First-principles data

crystal; space group; case; method; remark; result; experiment
Fe3 Pt1; P4/mmm; -; PBEsol+SOC; -; magnetic moment 2.15 Bohr magnetons per atom; Fe3 Pt1 (Cu3Au (L1_2) type, ordered, Pm-3m): saturation moment per atom 2.2 μB (extrapolated to 0 K, magnetization)
hafnium(IV) silicate; Cmmm; (010) biaxial strain, ε_∥ = +2.4%, ε_⊥ = 0; GGA-PBEsol; doubtful: two programs disagree under PBEsol; energy difference ΔE with respect to the unstrained lattice 26.04 meV atom⁻¹; -
As1 Bi1 In2; P4̄m2; -; LDA; -; ΔE_f -0.05 eV/atom; -
VNi2Al; P4/mmm; +1% biaxial strain in the (001) plane; GGA-PBEsol; without LO-TO splitting; highest phonon wavenumber at q = 0 (without LO–TO splitting) 331 1/cm; -